O7Si2SnZn (No. 5)
functional: PBE
mass density: 4.547 g/cm³
average nearest-neighbor distance ⟨dNN⟩: 1.712 Å
cell length a: 6.636 Å
b lattice parameter: 8.434 Å
lattice parameter c: 4.749 Å
lattice parameter β (conventional cell): 104.5 deg

HfMg2O6Ti (No. 146)
functional: PBEsol
mass density: 5.727 g/cm³
average nearest-neighbor distance ⟨dNN⟩: 1.966 Å
cell length a: 5.172 Å
lattice parameter c: 13.93 Å
avg. NN distance at the Hf site (6 neighbors): 2.080 Å

CeNiSi2 (No. 63)
functional: PBE
mass density: 6.233 g/cm³
average nearest-neighbor distance ⟨dNN⟩: 2.501 Å
cell length a: 4.109 Å
b lattice parameter: 16.30 Å
lattice parameter c: 4.056 Å
avg. NN distance at the Ce site (15 neighbors): 3.137 Å
measured: density = 6.12 g/cm³ (CeNiSi2 type, X-ray density, X-ray diffraction)

AlSn (No. 166)
functional: PBE
mass density: 5.244 g/cm³
average nearest-neighbor distance ⟨dNN⟩: 3.135 Å
cell length a: 3.259 Å
lattice parameter c: 15.05 Å
min. NN distance for Sn: 3.135 Å

L12 FePd3 (No. 221), +1.2% (001) biaxial strain
functional: PBE
mass density: 10.51 g/cm³
average nearest-neighbor distance ⟨dNN⟩: 2.745 Å
minimum distance from Fe to its nearest neighbors: 2.745 Å
maximum distance from Fe to its first-shell neighbors: 2.782 Å
out-of-plane strain ε⊥ for the (001) orientation: -1.503 %

HfK2O4Pb (No. 164)
functional: PBEsol
mass density: 5.940 g/cm³
average nearest-neighbor distance ⟨dNN⟩: 2.299 Å
cell length a: 3.464 Å
lattice parameter c: 14.20 Å
avg. NN distance at the K site (2 neighbors): 2.525 Å

Ni3PtSeTe3 (No. 156)
functional: PBEsol
mass density: 9.660 g/cm³
average nearest-neighbor distance ⟨dNN⟩: 2.592 Å
cell length a: 3.978 Å
lattice parameter c: 10.45 Å
avg. NN distance at the Ni site (8 neighbors): 2.618 Å

CoFe2Pd (No. 156)
functional: PBEsol
mass density: 9.492 g/cm³
average nearest-neighbor distance ⟨dNN⟩: 2.494 Å
cell length a: 2.602 Å
lattice parameter c: 8.269 Å
avg. NN distance at the Co site (12 neighbors): 2.563 Å